Ti2S3Se (space group P-3m1) by HSE06+D3(BJ) -> enthalpy of formation -1.51 eV atom⁻¹
MgLi2C2O6 (space group R-3m, no. 166) by r2SCAN meta-GGA -> V/N 10.0 Å³/atom